Computed values

Crystal & Space group & System & Method & Percentage of magnetic-ion-derived states at the poorer edge of the DMFT gap E$_g$, reported as 0 if E$_g$ is zero or set by a wide band [%] \\
\hline
triclinic Ni$_2$Pt$_3$ & #2 & double counting: fixed, kelvin: 600 & r²SCAN+DMFT at 600 K with a fixed double counting & 0.00 \\
cubic Cu$_3$Ru$_4$O$_{12}$ & #204 & double counting: fixed, kelvin: 600 & r²SCAN+DMFT at 600 K with a fixed double counting & 0.00 \\
orthorhombic GdTiO$_3$ & - & double counting: following, kelvin: 600 & r²SCAN+DMFT at 600 K & 84 \\
tetragonal Fe$_5$Ga$_2$Si & #139 & double counting: fixed, kelvin: 600 & r²SCAN+DMFT at 600 K with a fixed double counting & 0.00 \\
L21 Co$_2$MnSb & - & double counting: fixed, kelvin: 600 & r²SCAN+DMFT at 600 K with a fixed double counting & 0.00 \\
rhombohedral Mn$_3$FeSi$_4$ & #146 & double counting: fixed, kelvin: 600 & r²SCAN+DMFT at 600 K with a fixed double counting & 0.00 \\
Mn4Ni15Ga & P4/mmm & double counting: fixed, kelvin: 600 & r²SCAN+DMFT at 600 K with a fixed double counting & 0.00 \\
orthorhombic MnFe$_6$Co$_5$ & #65 & double counting: fixed, kelvin: 600 & r²SCAN+DMFT at 600 K with a fixed double counting & 0.00 \\
Ta2MnFe3 & P63/mmc & double counting: fixed, kelvin: 600 & r²SCAN+DMFT at 600 K with a fixed double counting & 0.00 \\